alpha-quartz GeO2 (P3121), Cu migration by the interstitial mechanism, path: the lowest for long-range travel along one line, charge +2
functional: r²SCAN
remark: a rival form or path lies close; the supercell may bias an open shell's anisotropy; not checked against measurements
biaxial strain sensitivity of the activation energy for migration, (001) plane, tension positive: 1 meV/%
(∂Em/∂ε)_min over orientations, uniaxial stress along [100], tension positive: -7 meV/%
max. dE_m/dε over orientations (uniaxial stress ∥ [100], tensile ε > 0): 13 meV/%